a Si vacancy near the interface of SiO2 on 4H-SiC(11-20) (3.8 Å into the 4H-SiC from interface 2, at a site bonded to 4 C) was studied in HISS (remark: one site in one model; shallow levels aren't counted; the defect moves or rebonds away from this site), where its favoured charge state with the Fermi energy at the 4H-SiC VBM equals 2 e and its equilibrium charge state at EF = EC in 4H-SiC equals -3 e.